monoclinic CuGa in C2/m / r2SCAN / theoretical bandgap: 0.00 eV
monoclinic Pt2CuSi4 in Cc / r2SCAN / theoretical bandgap: 0.00 eV